Simulation summary

Task: estimate the r2SCAN meta-GGA result for BeInAlSe4 in I-4.
Answer: density 4.599 g cm⁻³, average distance from each atom to its closest neighbor 2.330 Å, lattice parameter a 5.576 Å, cell parameter along the c axis 10.84 Å and Be-site bond length averaged over the 4 nearest neighbours 2.261 Å